According to PBE, PbMgCa2Ge2 in P-4m2, #115 (P-4m2 order with 67% unlike pairs) has a relative energy vs. the P-4m2 ordering with 100% heteroatomic pairs of 17.59 meV/atom.